First-principles data

Q: What does harmonic transition-state theory on rev-vdW-DF2 give for BOC(CH₃)(CHC(CH₃)(O))(a) fragmentation to acac(a) + B(a) on (101̄5)-oriented ruthenium (acac: acetylacetonate) (remark: this method missed its lab check on barriers)?
A: The log10(k_f/s⁻¹) at 200 °C is 4.4, the log10(k_f/s⁻¹) at 300 °C is 5.9, the log10(k_f/s⁻¹) at 400 °C is 6.9 and the log10 of the reverse reaction rate per site in s⁻¹ at unit coverages and 300 °C is 6.4.

Q: What does harmonic transition-state theory on RPBE//rev-vdW-DF2 give for the reaction NiCl* + H* → Ni* + HCl* on Ni-terminated δ-Ni2Si(100) (axes b < a < c) (remark: the saddle is mainly another motion than the bond's breaking)?
A: The log10 of the site-normalized forward rate constant in s⁻¹ at unit coverages, 200 °C is 2.1, the log10 of the site-normalized forward rate constant in s⁻¹ at unit coverages, 300 °C is 4.2, the log10 of the site-normalized forward rate constant in s⁻¹ at unit coverages, 400 °C is 5.6 and the log10 of the reverse reaction rate per site in s⁻¹ at unit coverages and 300 °C is 12.2.

Task: estimate the harmonic transition-state theory on RPBE//rev-vdW-DF2 result for the surface reaction CH₂CCCHCHC(ads) + O(ads) → CHCCCHCHC(ads) + OH(ads) on Rh(211).
Answer: log10 of the site-normalized forward rate constant in s⁻¹ at unit coverages, 200 °C 0.3, log10 of the site-normalized forward rate constant in s⁻¹ at unit coverages, 300 °C 2.5, log10 of the site-normalized forward rate constant in s⁻¹ at unit coverages, 400 °C 4.2 and log10 of the reverse reaction rate per site in s⁻¹ at unit coverages and 300 °C -0.8

Task: estimate the harmonic transition-state theory on r2SCAN+rVV10//rev-vdW-DF2 result for the reaction Al(acac)(CH3)2* → Al(CH3)2* + acac* on Mo(110) (acac: acetylacetonate) (remark: the same calculation in rev-vdW-DF2 missed its lab check on barriers).
Answer: log10(k_f/s⁻¹) at 200 °C 7.7, log10(k_f/s⁻¹) at 300 °C 8.8, log10(k_f/s⁻¹) at 400 °C 9.5, log10 of the reverse reaction rate per site in s⁻¹ at unit coverages and 300 °C 11.4 and base-10 logarithm of the reactive sticking coefficient at 300 °C 0.0

Q: What does harmonic transition-state theory on rev-vdW-DF2 give for HCOOH* → CHOH* + O* on Ir(111) precovered with 11.6 F/nm² (1.03 nm² cell) (remark: this method missed its lab check on clean surfaces' barriers)?
A: The log10(k_f/s⁻¹) at 200 °C is -6.1, the log10(k_f/s⁻¹) at 300 °C is -2.9, the log10(k_f/s⁻¹) at 400 °C is -0.6 and the log10 of the reverse reaction rate per site in s⁻¹ at unit coverages and 300 °C is 0.5.

Q: What does harmonic transition-state theory on rev-vdW-DF2 give for the reaction ZnCl* + H* → Zn* + HCl* on Co(0001) (remark: this method missed its lab check on barriers; probably too high; only an estimate, as no saddle converged)?
A: The log10 of the site-normalized forward rate constant in s⁻¹ at unit coverages, 200 °C is -3.9, the log10 of the site-normalized forward rate constant in s⁻¹ at unit coverages, 300 °C is -0.6, the log10 of the site-normalized forward rate constant in s⁻¹ at unit coverages, 400 °C is 1.7 and the log10 of the reverse reaction rate per site in s⁻¹ at unit coverages and 300 °C is 11.3.

Task: estimate the harmonic transition-state theory on r2SCAN+rVV10//rev-vdW-DF2 result for the decomposition of chemisorbed or physisorbed COH to surface-bound CO and H on Al/Rh-terminated RhAl(110) (remark: the same calculation in rev-vdW-DF2 missed its lab check on barriers).
Answer: log10(k_f/s⁻¹) at 200 °C 5.4, log10(k_f/s⁻¹) at 300 °C 6.8, log10(k_f/s⁻¹) at 400 °C 7.8 and log10 of the reverse reaction rate per site in s⁻¹ at unit coverages and 300 °C -9.1

Task: estimate the harmonic transition-state theory on rev-vdW-DF2 result for the surface reaction C₂H₅(ads) + O(ads) → C₂H₄(ads) + OH(ads) on Cu(111) (remark: this method missed its lab check on barriers).
Answer: log10 of the site-normalized forward rate constant in s⁻¹ at unit coverages, 200 °C 7.7, log10 of the site-normalized forward rate constant in s⁻¹ at unit coverages, 300 °C 8.6, log10 of the site-normalized forward rate constant in s⁻¹ at unit coverages, 400 °C 9.3 and log10 of the reverse reaction rate per site in s⁻¹ at unit coverages and 300 °C 4.1

Task: estimate the harmonic transition-state theory on optB88-vdW//rev-vdW-DF2 result for the reaction Ti(N(CH3)2)2(CH3)Cl* + H* → Ti(N(CH3)2)2Cl* + CH4* on Al-terminated γ-TiAl(110) (remark: the same calculation in rev-vdW-DF2 missed its lab check on barriers).
Answer: log10 of the site-normalized forward rate constant in s⁻¹ at unit coverages, 200 °C 0.0, log10 of the site-normalized forward rate constant in s⁻¹ at unit coverages, 300 °C 2.4, log10 of the site-normalized forward rate constant in s⁻¹ at unit coverages, 400 °C 4.1 and log10 of the reverse reaction rate per site in s⁻¹ at unit coverages and 300 °C -3.1

Task: estimate the harmonic transition-state theory on optB88-vdW//rev-vdW-DF2 result for Al–ligand bond scission on Al-terminated Al₃Ta(110) (Al(N(CH₃)₂)(C₂H₅)* → Al(C₂H₅)* + N(CH₃)₂*) (remark: the same calculation in rev-vdW-DF2 missed its lab check on barriers).
Answer: log10(k_f/s⁻¹) at 200 °C 3.6, log10(k_f/s⁻¹) at 300 °C 5.3, log10(k_f/s⁻¹) at 400 °C 6.6 and log10 of the reverse reaction rate per site in s⁻¹ at unit coverages and 300 °C 9.6

Task: estimate the harmonic transition-state theory on rev-vdW-DF2 result for AlH₃F(a) → AlH₂F(a) + H(a) on the W(110) facet (remark: this method missed its lab check on barriers).
Answer: log10(k_f/s⁻¹) at 200 °C 12.7, log10(k_f/s⁻¹) at 300 °C 12.8, log10(k_f/s⁻¹) at 400 °C 12.8 and log10 of the reverse reaction rate per site in s⁻¹ at unit coverages and 300 °C 10.6

Task: estimate the harmonic transition-state theory on RPBE//rev-vdW-DF2 result for the reaction CNH* → NH* + C* on N-terminated ε-TaN(10-11).
Answer: log10(k_f/s⁻¹) at 200 °C -1.4, log10(k_f/s⁻¹) at 300 °C 1.1, log10(k_f/s⁻¹) at 400 °C 3.0 and log10 of the reverse reaction rate per site in s⁻¹ at unit coverages and 300 °C -5.3

Task: estimate the harmonic transition-state theory on rev-vdW-DF2 result for the reaction Mo(N(CH3)2)3(NH2)* → Mo(N(CH3)2)2(NH2)* + N(CH3)2* on Mo/N-terminated β-Mo2N(001) (remark: this method missed its lab check on barriers; the barrier may be too low, as DFT didn't follow the whole path).
Answer: log10(k_f/s⁻¹) at 200 °C 5.0, log10(k_f/s⁻¹) at 300 °C 6.2, log10(k_f/s⁻¹) at 400 °C 7.0 and log10 of the reverse reaction rate per site in s⁻¹ at unit coverages and 300 °C 3.6

Task: estimate the harmonic transition-state theory on rev-vdW-DF2 result for the reaction Ti(CH3)CpCl2* → TiCpCl2* + CH3* on Al-terminated Al3Ti(110) (remark: this method missed its lab check on barriers; the barrier may be far too high, as the path may not begin at the reactant's lowest pose; only an estimate, as no saddle converged).
Answer: log10(k_f/s⁻¹) at 200 °C 8.2, log10(k_f/s⁻¹) at 300 °C 9.0, log10(k_f/s⁻¹) at 400 °C 9.5 and log10 of the reverse reaction rate per site in s⁻¹ at unit coverages and 300 °C 2.4

Task: estimate the harmonic transition-state theory on r2SCAN+rVV10//rev-vdW-DF2 result for the reaction SiOH* → OH* + Si* on Ru/Si-terminated CsCl-type RuSi(110) (remark: the same calculation in rev-vdW-DF2 missed its lab check on barriers; no saddle was found on the path).
Answer: log10(k_f/s⁻¹) at 200 °C -2.0, log10(k_f/s⁻¹) at 300 °C 0.7, log10(k_f/s⁻¹) at 400 °C 2.6 and log10 of the reverse reaction rate per site in s⁻¹ at unit coverages and 300 °C 11.6

Task: estimate the harmonic transition-state theory on r2SCAN+rVV10//rev-vdW-DF2 result for MoO₂I₂* dissociation to MoOI₂* + O* over the hexagonal MoSi₂(101̄1) surface with Si termination (remark: the same calculation in rev-vdW-DF2 missed its lab check on barriers; it probably has a faster way to split).
Answer: log10(k_f/s⁻¹) at 200 °C 4.9, log10(k_f/s⁻¹) at 300 °C 6.4, log10(k_f/s⁻¹) at 400 °C 7.4, log10 of the reverse reaction rate per site in s⁻¹ at unit coverages and 300 °C 1.8 and base-10 logarithm of the reactive sticking coefficient at 300 °C 0.0

Q: What does harmonic transition-state theory on r2SCAN+rVV10//rev-vdW-DF2 give for the reaction Al(CH3CH(CH2)CH3)I2* → Al(CH3CH(CH2)CH3)I* + I* on Al-terminated θ-CuAl2(001) (remark: the same calculation in rev-vdW-DF2 missed its lab check on barriers)?
A: The log10(k_f/s⁻¹) at 200 °C is 10.6, the log10(k_f/s⁻¹) at 300 °C is 11.0, the log10(k_f/s⁻¹) at 400 °C is 11.3, the log10 of the reverse reaction rate per site in s⁻¹ at unit coverages and 300 °C is 10.2 and the base-10 logarithm of the reactive sticking coefficient at 300 °C is 0.0.

Task: estimate the harmonic transition-state theory on rev-vdW-DF2 result for the elementary step Nb(CH₃)₂Cl* + * → Nb(CH₃)₂* + Cl* on NbSi₂(101̄2) with Si termination (remark: this method missed its lab check on barriers; the surface itself rearranges).
Answer: log10(k_f/s⁻¹) at 200 °C 6.7, log10(k_f/s⁻¹) at 300 °C 7.9 and log10(k_f/s⁻¹) at 400 °C 8.8

Task: estimate the harmonic transition-state theory on optB88-vdW//rev-vdW-DF2 result for the elementary step COH* + * → CO* + H* on RuAl(100) with Al termination (remark: the same calculation in rev-vdW-DF2 missed its lab check on barriers).
Answer: log10(k_f/s⁻¹) at 200 °C 4.7, log10(k_f/s⁻¹) at 300 °C 6.1, log10(k_f/s⁻¹) at 400 °C 7.1 and log10 of the reverse reaction rate per site in s⁻¹ at unit coverages and 300 °C -5.1

Q: What does harmonic transition-state theory on rev-vdW-DF2 give for the bond scission of adsorbed SiCl₂CH₃ that gives CH₃* and SiCl₂* on Si-terminated C54-type TiSi₂(111) (remark: this method missed its lab check on barriers)?
A: The log10(k_f/s⁻¹) at 200 °C is 3.6, the log10(k_f/s⁻¹) at 300 °C is 5.1, the log10(k_f/s⁻¹) at 400 °C is 6.2 and the log10 of the reverse reaction rate per site in s⁻¹ at unit coverages and 300 °C is 7.8.